Calculated properties

Compound, System, Functional, Remark, Result
reaction Ru(MeCp)* + H* → Ru* + MeCpH* on Ru(0001), MeCpH: 1-methylcyclopentadiene, harmonic transition-state theory on optB88-vdW//rev-vdW-DF2, "the same calculation in rev-vdW-DF2 missed its lab check on barriers; the path may rise further; only an estimate, as no saddle converged", "lg(kf/s⁻¹) at 200 °C, site-normalised, unit coverages -4.5; lg(kf/s⁻¹) at 300 °C, site-normalised, unit coverages -1.8; lg(kf/s⁻¹) at 400 °C, site-normalised, unit coverages 0.0; 300 °C reverse rate constant per site at unit coverages, log10(k/s⁻¹) 6.6"
*SiCl2I → *SiClI + *Cl on the Ni/Si-terminated NiSi(111) facet, -, harmonic transition-state theory on r2SCAN+rVV10//rev-vdW-DF2, the same calculation in rev-vdW-DF2 missed its lab check on barriers, decadic logarithm of the forward rate coefficient in s⁻¹ at 200 °C 10.0; decadic logarithm of the forward rate coefficient in s⁻¹ at 300 °C 10.5; decadic logarithm of the forward rate coefficient in s⁻¹ at 400 °C 10.8
MoOF2* → MoF2* + O* on Mo(110), -, harmonic transition-state theory on RPBE//rev-vdW-DF2, "the saddle has no imaginary mode on a rigid slab; the barrier may be too low, as DFT didn't follow the whole path", "decadic logarithm of the forward rate coefficient in s⁻¹ at 200 °C 10.0; decadic logarithm of the forward rate coefficient in s⁻¹ at 300 °C 10.4; decadic logarithm of the forward rate coefficient in s⁻¹ at 400 °C 10.7; 300 °C reverse rate constant per site at unit coverages, log10(k/s⁻¹) 5.6"
the reaction Al(N(CH3)2)2* + IrCl(CO)3* → Al(N(CH3)2)2Cl* + Ir(CO)3* on Al/Ir-terminated IrAl(110), -, harmonic transition-state theory on optB88-vdW//rev-vdW-DF2, "the same calculation in rev-vdW-DF2 missed its lab check on barriers; a lower path, on which other bonds change too, may exist; only an estimate, as no saddle converged", "lg(kf/s⁻¹) at 200 °C, site-normalised, unit coverages 9.8; lg(kf/s⁻¹) at 300 °C, site-normalised, unit coverages 10.5; lg(kf/s⁻¹) at 400 °C, site-normalised, unit coverages 11.0; 300 °C reverse rate constant per site at unit coverages, log10(k/s⁻¹) 1.6"
the reaction N(CH3)2* → CH3NCH2* + H* on Si-terminated TaSi2(10-12), -, harmonic transition-state theory on optB88-vdW//rev-vdW-DF2, the same calculation in rev-vdW-DF2 missed its lab check on barriers, "decadic logarithm of the forward rate coefficient in s⁻¹ at 200 °C -0.9; decadic logarithm of the forward rate coefficient in s⁻¹ at 300 °C 1.7; decadic logarithm of the forward rate coefficient in s⁻¹ at 400 °C 3.5; 300 °C reverse rate constant per site at unit coverages, log10(k/s⁻¹) 2.8"
the reaction SiH3Cl* → SiH3* + Cl* on W(110), -, harmonic transition-state theory on optB88-vdW//rev-vdW-DF2, "the same calculation in rev-vdW-DF2 missed its lab check on barriers; it probably has a faster way to split; only an estimate, as no saddle converged", "decadic logarithm of the forward rate coefficient in s⁻¹ at 200 °C 10.9; decadic logarithm of the forward rate coefficient in s⁻¹ at 300 °C 11.3; decadic logarithm of the forward rate coefficient in s⁻¹ at 400 °C 11.6; 300 °C reverse rate constant per site at unit coverages, log10(k/s⁻¹) 4.6; log10 of the reactive sticking probability at 300 °C 0.0"
*CH3CH2CH2CH3 → *CH3CH2CH2CH2 + *H on the Al/Rh-terminated RhAl(110) facet, -, harmonic transition-state theory on RPBE//rev-vdW-DF2, "the reactant is unbound in this method, so this means little", decadic logarithm of the forward rate coefficient in s⁻¹ at 200 °C 2.8; decadic logarithm of the forward rate coefficient in s⁻¹ at 300 °C 4.4; decadic logarithm of the forward rate coefficient in s⁻¹ at 400 °C 5.6
the reaction SiClOH* → OH* + SiCl* on Ru/Si-terminated CsCl-type RuSi(110), -, harmonic transition-state theory on optB88-vdW//rev-vdW-DF2, the same calculation in rev-vdW-DF2 missed its lab check on barriers, "decadic logarithm of the forward rate coefficient in s⁻¹ at 200 °C 0.4; decadic logarithm of the forward rate coefficient in s⁻¹ at 300 °C 2.5; decadic logarithm of the forward rate coefficient in s⁻¹ at 400 °C 3.9; 300 °C reverse rate constant per site at unit coverages, log10(k/s⁻¹) 8.4"
"SiClI* -> SiCl* + I* on δ-Ni2Si(100) with Ni termination, in the b < a < c setting", -, harmonic transition-state theory on RPBE//rev-vdW-DF2, an adsorbate has partly split; the saddle has no imaginary mode on a rigid slab, decadic logarithm of the forward rate coefficient in s⁻¹ at 200 °C 9.2; decadic logarithm of the forward rate coefficient in s⁻¹ at 300 °C 9.8; decadic logarithm of the forward rate coefficient in s⁻¹ at 400 °C 10.2
the reaction CF3C(O)O* → CF3* + CO2* on Ir(211), -, harmonic transition-state theory on r2SCAN+rVV10//rev-vdW-DF2, the same calculation in rev-vdW-DF2 missed its lab check on barriers, "decadic logarithm of the forward rate coefficient in s⁻¹ at 200 °C -9.1; decadic logarithm of the forward rate coefficient in s⁻¹ at 300 °C -5.2; decadic logarithm of the forward rate coefficient in s⁻¹ at 400 °C -2.4; 300 °C reverse rate constant per site at unit coverages, log10(k/s⁻¹) -7.5"
dissociation of adsorbed SiBrN(CH3)2 into SiN(CH3)2* and Br* on Si-terminated t-MoSi2(112) (tetragonal), -, harmonic transition-state theory on optB88-vdW//rev-vdW-DF2, the same calculation in rev-vdW-DF2 missed its lab check on barriers, "decadic logarithm of the forward rate coefficient in s⁻¹ at 200 °C 9.4; decadic logarithm of the forward rate coefficient in s⁻¹ at 300 °C 9.9; decadic logarithm of the forward rate coefficient in s⁻¹ at 400 °C 10.3; 300 °C reverse rate constant per site at unit coverages, log10(k/s⁻¹) 8.4"
"surface reaction cyclo[CH(SiI)CHCHCHCH](ads) → cyclo[CH(Si)CHCHCHCH](ads) + I(ads) on PtSi(011) (Si termination, b < a < c setting)", -, harmonic transition-state theory on rev-vdW-DF2, this method missed its lab check on barriers; the saddle has no imaginary mode on a rigid slab, "decadic logarithm of the forward rate coefficient in s⁻¹ at 200 °C 7.9; decadic logarithm of the forward rate coefficient in s⁻¹ at 300 °C 8.7; decadic logarithm of the forward rate coefficient in s⁻¹ at 400 °C 9.3; 300 °C reverse rate constant per site at unit coverages, log10(k/s⁻¹) 6.7"
surface decomposition of CHNH2* to CHNH* + H* on the Si termination of NiSi2(111), -, harmonic transition-state theory on RPBE//rev-vdW-DF2, -, "decadic logarithm of the forward rate coefficient in s⁻¹ at 200 °C 6.7; decadic logarithm of the forward rate coefficient in s⁻¹ at 300 °C 7.8; decadic logarithm of the forward rate coefficient in s⁻¹ at 400 °C 8.5; 300 °C reverse rate constant per site at unit coverages, log10(k/s⁻¹) 8.2"
dissociation of adsorbed SiBr3CH3 into SiBr2CH3* and Br* on Si-terminated t-WSi2(112) (tetragonal), -, harmonic transition-state theory on rev-vdW-DF2, this method missed its lab check on barriers, "decadic logarithm of the forward rate coefficient in s⁻¹ at 200 °C 7.7; decadic logarithm of the forward rate coefficient in s⁻¹ at 300 °C 8.6; decadic logarithm of the forward rate coefficient in s⁻¹ at 400 °C 9.2; 300 °C reverse rate constant per site at unit coverages, log10(k/s⁻¹) -4.9; log10 of the reactive sticking probability at 300 °C -4.2"
CCCC* dissociation into CCC* and C* on the Al-terminated Al3Ta(110) surface, -, harmonic transition-state theory on rev-vdW-DF2, this method missed its lab check on barriers, "decadic logarithm of the forward rate coefficient in s⁻¹ at 200 °C -2.3; decadic logarithm of the forward rate coefficient in s⁻¹ at 300 °C 0.5; decadic logarithm of the forward rate coefficient in s⁻¹ at 400 °C 2.5; 300 °C reverse rate constant per site at unit coverages, log10(k/s⁻¹) -4.1"
the reaction Ti(N(CH3)2)3(Cp)* + H* → Ti(N(CH3)2)3* + CpH* on Al-terminated Al3Ti(110), -, harmonic transition-state theory on rev-vdW-DF2, "this method missed its lab check on barriers; only an estimate, as no saddle converged", "lg(kf/s⁻¹) at 200 °C, site-normalised, unit coverages -6.0; lg(kf/s⁻¹) at 300 °C, site-normalised, unit coverages -2.7; lg(kf/s⁻¹) at 400 °C, site-normalised, unit coverages -0.4; 300 °C reverse rate constant per site at unit coverages, log10(k/s⁻¹) -8.9"
the reaction Ru(C2H5)F4* → Ru(C2H4)F4* + H* on Al-terminated RuAl(100), -, harmonic transition-state theory on r2SCAN+rVV10//rev-vdW-DF2, the same calculation in rev-vdW-DF2 missed its lab check on barriers, "decadic logarithm of the forward rate coefficient in s⁻¹ at 200 °C -10.8; decadic logarithm of the forward rate coefficient in s⁻¹ at 300 °C -6.9; decadic logarithm of the forward rate coefficient in s⁻¹ at 400 °C -4.1; 300 °C reverse rate constant per site at unit coverages, log10(k/s⁻¹) -7.0"
the reaction Ta(NH2)Cl* + H* → Ta(NH2)* + HCl* on N-terminated ε-TaN(10-11), -, harmonic transition-state theory on optB88-vdW//rev-vdW-DF2, "the same calculation in rev-vdW-DF2 missed its lab check on barriers; freeing the products takes more than this barrier; only an estimate, as no saddle converged; a reactant or product has no intact minimum", "lg(kf/s⁻¹) at 200 °C, site-normalised, unit coverages -18.4; lg(kf/s⁻¹) at 300 °C, site-normalised, unit coverages -12.8; lg(kf/s⁻¹) at 400 °C, site-normalised, unit coverages -8.9"
surface step CH3NCH* + O* → CH3NC* + OH* on the (111) face of copper, -, harmonic transition-state theory on optB88-vdW//rev-vdW-DF2, the same calculation in rev-vdW-DF2 missed its lab check on barriers, "lg(kf/s⁻¹) at 200 °C, site-normalised, unit coverages 8.3; lg(kf/s⁻¹) at 300 °C, site-normalised, unit coverages 9.3; lg(kf/s⁻¹) at 400 °C, site-normalised, unit coverages 10.0; 300 °C reverse rate constant per site at unit coverages, log10(k/s⁻¹) 3.5"
formation of Mo(NH)(CO)2* and CO* from Mo(NH)(CO)3* on the Mo/N-terminated (001) facet of β-phase Mo2N, -, harmonic transition-state theory on optB88-vdW//rev-vdW-DF2, "the same calculation in rev-vdW-DF2 missed its lab check on barriers; only an estimate, as no saddle converged", "decadic logarithm of the forward rate coefficient in s⁻¹ at 200 °C 9.1; decadic logarithm of the forward rate coefficient in s⁻¹ at 300 °C 9.8; decadic logarithm of the forward rate coefficient in s⁻¹ at 400 °C 10.2; 300 °C reverse rate constant per site at unit coverages, log10(k/s⁻¹) 8.9"
SiI3CH2CHCH2* → CH2CHCH2* + SiI3* on Si-terminated IrSi(011) (lattice parameters b < a < c), -, harmonic transition-state theory on RPBE//rev-vdW-DF2, "the reactant is unbound in this method, so this means little", decadic logarithm of the forward rate coefficient in s⁻¹ at 200 °C 6.4; decadic logarithm of the forward rate coefficient in s⁻¹ at 300 °C 7.7; decadic logarithm of the forward rate coefficient in s⁻¹ at 400 °C 8.7
reaction of adsorbed AlH3I with adsorbed TiI3 to give adsorbed TiHI3 and adsorbed AlH2I on Al-terminated γ-TiAl(110), -, harmonic transition-state theory on optB88-vdW//rev-vdW-DF2, "the same calculation in rev-vdW-DF2 missed its lab check on barriers; a bond is so stretched that an adsorbate may be little more than its pieces; the saddle is only one stage's, and another may be higher; DFT didn't follow the whole path", "lg(kf/s⁻¹) at 200 °C, site-normalised, unit coverages 10.7; lg(kf/s⁻¹) at 300 °C, site-normalised, unit coverages 11.1; lg(kf/s⁻¹) at 400 °C, site-normalised, unit coverages 11.4; 300 °C reverse rate constant per site at unit coverages, log10(k/s⁻¹) 10.0"
splitting of chemisorbed CCHCHCHCHC into adsorbed CCHCHCCHC and a hydrogen adatom on Si-terminated C54-type TiSi2(111), -, harmonic transition-state theory on r2SCAN+rVV10//rev-vdW-DF2, "the same calculation in rev-vdW-DF2 missed its lab check on barriers; the surface itself rearranges; the barrier may be far too high, as the path may not begin at the reactant's lowest pose", "decadic logarithm of the forward rate coefficient in s⁻¹ at 200 °C 0.6; decadic logarithm of the forward rate coefficient in s⁻¹ at 300 °C 2.7; decadic logarithm of the forward rate coefficient in s⁻¹ at 400 °C 4.2; 300 °C reverse rate constant per site at unit coverages, log10(k/s⁻¹) 0.5"
surface reaction SiI2(a) → SiI(a) + I(a) on the Si termination of TiSi(210) (unit cell axes b < c < a), -, harmonic transition-state theory on optB88-vdW//rev-vdW-DF2, the same calculation in rev-vdW-DF2 missed its lab check on barriers; a bond is so stretched that an adsorbate may be little more than its pieces, decadic logarithm of the forward rate coefficient in s⁻¹ at 200 °C 11.8; decadic logarithm of the forward rate coefficient in s⁻¹ at 300 °C 12.0; decadic logarithm of the forward rate coefficient in s⁻¹ at 400 °C 12.1